At the SevenNet-l3i5 (machine-learned potential) level, Zn₂Co₂O₂TeSe in #156 (superlattice period 1 + 1) shows a single-crystal elastic constant C44 of 14.78 GPa. At the MEAM (force field) level, intermetallic FeCo₂Mn in #123 shows a single-crystal elastic constant C44 of 100.2 GPa, a highest Γ-point phonon frequency of the simulation cell of 273.8 cm^-1, a ν_H of 0.350, a polycrystalline longitudinal sound velocity of 5.851 km s⁻¹, a transverse elastic wave velocity in the polycrystal of 2.811 km s⁻¹ and a Θ_D (elastic) of 417.4 K. According to MACE-MPA-0 (machine-learned potential), the yttrium lutetium oxide YLuO₃ in #164 (superlattice period 2 + 2) has a single-crystal elastic constant C44 of 87.33 GPa, a ν_H of 0.347, a polycrystalline longitudinal sound velocity of 5.404 km s⁻¹, a transverse elastic wave velocity in the polycrystal of 2.614 km s⁻¹ and a Θ_D (elastic) of 369.5 K. At the SevenNet-0 (machine-learned potential) level, the tantalum niobium carbide TaNbC₂ in #164 shows a single-crystal elastic constant C44 of 103.6 GPa and a highest Γ-point phonon frequency of the simulation cell of 636.4 cm^-1. At the PET-OMat-S (machine-learned potential) level, Ta₄CN₂ in #119 shows a single-crystal elastic constant C44 of 156.3 GPa and a highest Γ-point phonon frequency of the simulation cell of 677.4 cm^-1. At the PET-OMat-S (machine-learned potential) level, the magnesium zinc arsenide Mg₂ZnAs₂ in #115 shows a single-crystal elastic constant C44 of 39.19 GPa and a highest Γ-point phonon frequency of the simulation cell of 225.8 cm^-1. At the PET-OMat-S (machine-learned potential) level, Ni₂Pt₂Co₂FeMn in #123 (superlattice period 2 + 2) shows a single-crystal elastic constant C44 of 125.1 GPa, a ν_H of 0.290, a polycrystalline longitudinal sound velocity of 4.903 km s⁻¹, a transverse elastic wave velocity in the polycrystal of 2.666 km s⁻¹ and a Θ_D (elastic) of 381.7 K. At the MACE-MPA-0+D3(BJ) (machine-learned potential) level, wurtzite AlAs in P63mc shows a single-crystal elastic constant C44 of 27.53 GPa.